Computed values

With RPBE-D3//r2SCAN+rVV10, we obtain for SiMe3(NEt2) adsorbed on Si0.5Ge0.5(100)-(2×1), with one H on each dimer atom (intact molecule, surface coverage 0.82 nm^-2) (remark: not checked against measurements; one random arrangement of the alloy) an adsorption energy (negative if bound) of -0.55 eV.
Calculations on an isolated pair of neutral Nb atoms (lowest electronic state found, relative to the separate atoms) with scalar-relativistic Hartree-Fock (remark: not checked against measurements) yield an interaction energy (0.7 Å apart) of 830.8 eV, an interaction energy (0.8 Å apart) of 511.6 eV, an interaction energy (0.9 Å apart) of 312.5 eV, an interaction energy (1 Å apart) of 190.0 eV, an interaction energy (1.1 Å apart) of 116.3 eV and an interaction energy (1.2 Å apart) of 71.60 eV.
With LAK on r2SCAN geometries, we obtain for an H atom (of a hydroxyl; nearest O at 1.051 and 1.40 Å; its O has In at 2.17 Å (which has 6 O), In at 2.28 Å (6 O), In at 2.46 Å (4 O)) at interstitial H (charge -1; as a hydroxyl; nearest metals Zn at 2.4 Å, Zn at 2.5 Å, In at 2.6 Å, In at 2.6 Å and In at 2.7 Å) in amorphous In-Ga-Zn-O (In:Ga:Zn = 2:1:3) (remark: such values missed their lab check, which had only other elements; a learned potential made the glass; metals trap two of the electrons, and in HSE06 such forms are almost never as stable as charge +1; includes a lasting rearrangement of the glass) a quadrupole coupling C_Q of ²H of 0.097 MHz and a field-gradient asymmetry η of 0.07.
With HSE06-D3(BJ)//r2SCAN+rVV10, we obtain for the reaction Si2H6(g) → SiH3* + SiH3* (dissociative adsorption) at two bonded surface atoms (bare Ge and bare Ge) on otherwise H-terminated Ge(110) (surface cell area 1.36 nm²) (remark: r2SCAN+rVV10 missed its lab check on barriers) an activation barrier (from the adsorbed state) of 0.79 eV, a transition-state energy (relative to the separated reactants) of 0.21 eV, a reverse barrier of 2.43 eV and an overall barrier (largest rise from any state to a later one) of 0.79 eV.